Computed values

Task: estimate the r2SCAN+rVV10 result for the (101) facet of ThCr2Si2-type Rh₂BaAs₂ (I4/mmm, #139) (3.8 Å film) (remark: doubtful: it includes the strain energy of another functional's geometry).
Answer: surface energy 1.2 J/m²

Task: estimate the PBE+D3(BJ) result for a sheet of Sn2GeSe6 (C2/m) (1 layer).
Answer: cleavage energy 0.4 J/m²

Q: What does HSE06@PBE give for the (11-20) facet of trigonal AlGaN₂ (P3m1, #156) (7.9 Å film)?
A: The electron affinity is 3.3 eV.

Q: What does DFT (PBEsol) give for neutral antisite Sn on the Si sublattice (SnSi) (site 2 of 2) in trigonal SnSi₂Ge₃ (P3m1, #156) (24-atom cell, from the pure elements)?
A: The defect formation energy is 0.1 eV.